{"compound": "ZrCu9", "space_group": "C2/m", "method": "DFT (r2SCAN)", "dNN(Cu–Cu) [Å]": 2.50, "nearest-neighbour Zr–Cu distance [Å]": 2.65}
{"compound": "ZrAgZnSn", "space_group": "Pmmm, No. 47", "method": "DFT (r2SCAN)", "nearest-neighbour Ag–Zn distance [Å]": 2.95, "nearest-neighbour Zr–Sn distance [Å]": 2.95}
{"compound": "Hf₄Ir₅Zn", "space_group": "P4/mmm, No. 123", "method": "DFT (r2SCAN)", "nearest-neighbour Hf–Ir distance [Å]": 2.74, "nearest-neighbour Ir–Zn distance [Å]": 2.74}
{"compound": "CaHf4Rh5", "space_group": "P4/mmm", "method": "DFT (r2SCAN)", "nearest-neighbour Hf–Rh distance [Å]": 2.68, "nearest-neighbour Ca–Rh distance [Å]": 3.18}
{"compound": "SrCdAsI", "space_group": "R3̄m, No. 166", "method": "r²SCAN+rVV10", "nearest-neighbour Cd–As distance [Å]": 2.74, "nearest-neighbour Sr–As distance [Å]": 3.19, "nearest-neighbour Sr–I distance [Å]": 3.24}
{"compound": "Pd2ZrSe3", "space_group": "P21/m", "method": "r²SCAN+rVV10", "nearest-neighbour Pd–Se distance [Å]": 2.46, "nearest-neighbour Zr–Se distance [Å]": 2.63}
{"compound": "Sc₃SiC", "space_group": "Cmcm, No. 63", "method": "DFT (r2SCAN)", "nearest-neighbour Sc–C distance [Å]": 2.28, "nearest-neighbour Sc–Si distance [Å]": 2.83}
{"compound": "HfCuGe", "space_group": "Pnma, No. 62", "method": "DFT (r2SCAN)", "nearest-neighbour Cu–Ge distance [Å]": 2.40, "nearest-neighbour Hf–Ge distance [Å]": 2.78}